Calculated properties

Calculations on Cl_C in cubic diamond (carbon) (charge -1, spin 1, about C2v symmetry, nucleus: C with 4 C at 1.53 to 1.54 Å, 3.72 Å from the atom with the most spin, mean of 4 alike) with HSE06 yield a principal ¹³C hyperfine coupling constant of smallest magnitude of 7.04 MHz, an intermediate-magnitude principal value of the ¹³C hyperfine tensor of 7.16 MHz, a largest-magnitude principal component of the carbon-13 HFC tensor of 8.87 MHz and a core spin-polarisation contribution to the ¹³C Fermi contact term of -0.35 MHz.

With LC-ωPBE-D3(BJ)/SMD//B3LYP-D4, we obtain for the reaction in water from reactants Si(OH)2(NH2)(NHSiH3) and H3PO4 to products SiH3(NH2) and Si(OH)2(NH2)(OP(O)(OH)2) (in pure water, 1 M undissociated molecules, continuum solvation only) (remark: checked against only a few measurements) a ΔrG(25 °C) of -45.0 kJ/mol.

Calculations on a 5-layer stack of MoS2 in AbA BaB AcA CaC AcA stacking (sites lettered from the bottom, anions in capitals) with rev-vdW-DF2 with spin-orbit coupling (remark: not checked against measurements) yield a VBM at Γ relative to the vacuum level above of -5.554 eV, a layer-projected weight of the valence band maximum (VBM) on layer 1 from the bottom of 3 %, a layer-projected weight of the valence band maximum (VBM) on layer 2 from the bottom of 19 %, a layer-projected weight of the valence band maximum (VBM) on layer 3 from the bottom of 40 %, a layer-projected weight of the valence band maximum (VBM) on layer 4 from the bottom of 31 % and a layer-projected weight of the valence band maximum (VBM) on layer 5 from the bottom of 7 %.

With PBEsol ΔSCF on r2SCAN+rVV10 geometries, we obtain for a C atom (in a molecule with no bond to the surface; bonded to 3 H and C) of intact adsorbed BuNH2 on amorphous SiO2 with 4.1 OH per nm² (coverage 0.69 per nm²) (remark: not checked against measurements; one small patch, and a learned potential made the glass; the surface is metastable, as it has a lower form) a core-level C 1s binding-energy shift (relative to C bonded to 3 H and C in gaseous BuNH2) of -1.14 eV.